Simulation summary

Q: What does MS-PBEl give for TaNb2Cd2 [I4/mmm] (remark: doubtful: it includes the strain energy of another functional's geometry)?
A: The energy relative to the composition-weighted average of Ta₃Cd₂ and Nb₃Cd₂ in their I4/mmm forms is -6.015 meV/atom.